Calculations on the COOH adsorbate on the Ru(0001) slab with a pre-existing adlayer of 1.3 Cp rings/nm² (1.59 nm² cell) with RPBE//rev-vdW-DF2 (remark: the same calculation in rev-vdW-DF2 missed its lab check on clean surfaces; the clean surface's cell may differ in width) yield a change in adsorption energy relative to the clean surface (positive = weaker binding) of 0.09 eV. With rev-vdW-DF2, we obtain for MoO2(acac)2 adsorbed on Mo(110) precovered with 9.1 H per nm² (1.75 nm² cell, acac: acetylacetonate) (remark: this method missed its lab check on clean surfaces; an adsorbed state may be short-lived) a change in adsorption energy relative to the clean surface (positive = weaker binding) of 0.40 eV.